MACE-MPA-0 (machine-learned potential) run on InAlNb₆ (space group No. 200) (remark: doubtful: the cell and its end members may not have kept one structure) finished: ΔH_mix relative to Nb₃Al (Pm3̄n) and Nb₃In (Pm3̄n) = 0.334 meV/atom